Simulation summary

formula & symmetry & system & theory & remark & result \\
\hline
ordered Hg₀.₂Zn₀.₈S₀.₂Se₀.₈ & #160 & - & CAM-B3LYP & - & bulk modulus B0 63 GPa \\
MgSn₃O₄ & #63 & - & DFT (PBEsol) & - & density of states N(E) averaged over approximately EF ± 0.4 eV 0.164 states/eV per atom \\
Ti₂CuSn & #123 & - & AM05 & - & formation enthalpy -0.28 eV atom⁻¹ \\
barium orthogermanate (Ba₂GeO₄) & #139 & uniaxial strain ∥ [001]: +2%, transverse dimensions constant & r2SCAN meta-GGA & without LO-TO splitting & ω_max(Γ) 515 cm-1 \\
Y₄Ir₂AgAuC₂ & #139 & - & HSE06 hybrid DFT & - & formation enthalpy -0.74 eV atom⁻¹ \\
Na2ZnSiS4 & I-4 & - & r2SCAN meta-GGA & doubtful & hole eff. mass (directional harmonic avg.) 1.774 m_0 \\
PdAg & P-6m2 & - & r2SCAN meta-GGA & - & mean atomic volume 16.0 Å³/atom \\
Hf4AlAsN2 & P-6m2 & - & DFT (PBEsol) & - & density of states N(E) averaged over approximately EF ± 0.2 eV 0.317 states/eV per atom; G_Hill 109.2 GPa; E_Hill 270.5 GPa; C11 286.9 GPa; C12 98.17 GPa; C13 120.3 GPa \\
Na4H3F & I4/mmm & - & r2SCAN meta-GGA & - & mean atomic volume 13.3 Å³/atom \\
Ga₃NPAs & #156 & at 10 GPa & rev-vdW-DF2 & - & mean atomic volume 16.7 Å³/atom \\
LuBiO₃ & #148 & at 4 GPa & optB88-vdW & - & mean atomic volume 14.9 Å³/atom \\
CuCd₂GaTe₄ & #82 & - & OFR2 & - & hole eff. mass (directional harmonic avg.) 0.154 m_0 \\
Li2MgHgF6 & R3 & - & GW (G0W0@PBEsol) & - & calculated band gap Eg 5.97 eV \\
ordered Zn₀.₂₅Mg₀.₇₅Se₀.₂₅Te₀.₂₅S₀.₅ & #25 & - & DFT (PBEsol) & - & mean atomic volume 24.8 Å³/atom \\
Ti₆AgSb₂ & #189 & - & DFT (PBEsol) & - & lowest q = 0 optical phonon frequency ν_opt (minus sign if imaginary) 94.34 cm-1; e-ph resistivity at 300 K (I ∥ ab) 239.2 μΩ-cm; phonon-limited resistivity along the c axis at 300 K 31.24 μΩ-cm; total EPC strength λ 0.460; electron mean free path at 300 K 2.593 nm \\
tin(II) iodide (SnI₂) & #156 & constrained to the PbI₂ lattice & rVV10 & - & lowest q = 0 optical phonon frequency ν_opt (minus sign if imaginary) 14.65 cm-1 \\